When Bi replacing Te (site 1 of 3) in a sheet of V2Te3 (doped with 5.56% bismuth) is calculated with DFT (r2SCAN) (remark: doubtful), the work function is 4.63 eV.
We ran DFT (r2SCAN) on Pb replacing Nb in monoclinic Ba2LaNbO6 (C2/m) (substituted fraction x = 1/4) and found that its a-axis lattice constant is 10.59 Å, its cell length b is 6.120 Å, its length of lattice vector c is 6.200 Å, its ⟨dNN⟩ (dopant site, 6-fold coordination) is 2.143 Å and its volume change per atom is 1.499 %.
We ran DFT (PBEsol) on the (10-10) rhombohedral InSbSe2 surface (R-3m) (slab thickness = 4.8 Å) and found that its work function is 4.49 eV.
When a neutral Fe-on-Si antisite in monoclinic Sc2FeSiSn (C2/m) (30-atom cell, μi = μi(pure element)) is calculated with DFT (r2SCAN) (remark: doubtful: it includes the strain energy of another functional's geometry), the defect formation energy is 1.47 eV.
When W substituting for Pb in beta-PbO2 (P42/mnm) (1 in 8) is calculated with DFT (r2SCAN), the calculated energy gap between occupied and unoccupied states is 0.000 eV.
We ran hybrid DFT (HSE06) on the (100) orthorhombic SrO3 surface (Aea2) (slab thickness = 8.8 Å) and found that its IP is 5.12 eV.
We ran DFT (r2SCAN) on Se substituting for Cl (site 2 of 3) in YBiCl6 (C2) (1 in 24) and found that its calculated largest energy gap near the Fermi level is 2.753 eV and its calculated energy gap between occupied and unoccupied states is 1.161 eV.
We ran DFT (PBEsol) on the (010) orthorhombic Na4TlI5 surface (Immm) (slab thickness = 6.6 Å) and found that its calculated minimum direct band gap is 3.642 eV.